Crystal & Symmetry & Theory & Result \\
\hline
NaMgNiH$_{6}$ & F-43m & DFT-r2SCAN & net magnetic moment 0.00 μB/atom \\
K$_{2}$Na$_{4}$O$_{3}$ & P-3m1 & r2SCAN+rVV10 & formation energy -1.25 eV/atom \\
Rh$_{3}$B & P6$_{3}$22 & DFT-r2SCAN & formation energy -0.10 eV/atom \\
Rh4Bi2SbAs & Pm & DFT-r2SCAN & bulk modulus 126 GPa \\